Simulation summary

crystal & system & functional & remark & result \\
\hline
the gas-phase reaction Mo(OMe)4 → Mo(OMe)3 + OMe & - & CCSD(T)//PBE0-D3(BJ) & not checked against measurements; a ground state's spin is unsure & bond-breaking enthalpy at 298 K 319.2 kJ mol⁻¹ \\
gas-phase reaction WCl4(OiPr)2 → WCl3(OiPr)2 + Cl & - & ωB97M(2)//PBE0-D3(BJ) & the functionals disagree widely & bond-breaking enthalpy at 298 K 260.9 kJ mol⁻¹ \\
gas-phase reaction PEtCl2 → PCl2 + Et & - & r2SCAN-D4//PBE0-D3(BJ) & - & bond-breaking enthalpy at 298 K 256.4 kJ mol⁻¹ \\
gas-phase reaction PtBr → Pt + Br & - & CCSD(T)//PBE0-D3(BJ) & not checked against measurements; spin-orbit coupling is treated only roughly; a ground state's spin is unsure; the program warned about an electronic state & bond-breaking enthalpy at 298 K 247.9 kJ mol⁻¹ \\
gas-phase reaction Mg(tBu)2 → Mg(tBu) + tBu & - & PBE0-D3(BJ) & not checked against measurements & bond-breaking enthalpy at 298 K 165.5 kJ mol⁻¹; molar reaction entropy Δ_rS_m at 298 K and 1 bar 184 J/(mol K) \\
gas-phase reaction Cr(guan)3 → Cr(guan)2 + guan & guan: N,N'-diisopropyl-2-dimethylamidoguanidinato & ωB97M-V//PBE0-D3(BJ) & not checked against measurements & bond-breaking enthalpy at 298 K 264.0 kJ mol⁻¹; ΔrG (298 K, 1 bar) 188 kJ mol⁻¹; ΔrG (500 K, 1 bar) 137 kJ mol⁻¹; ΔrG (700 K, 1 bar) 88 kJ mol⁻¹ \\
gas-phase reaction AsMe2(SiH3) → AsMe2 + SiH3 & - & r2SCAN-D4//PBE0-D3(BJ) & - & bond-breaking enthalpy at 298 K 247.4 kJ mol⁻¹ \\
gas-phase reaction BH2(OtBu) → BH(OtBu) + H & - & ωB97M(2)//PBE0-D3(BJ) & not checked against measurements & bond-breaking enthalpy at 298 K 432.4 kJ mol⁻¹ \\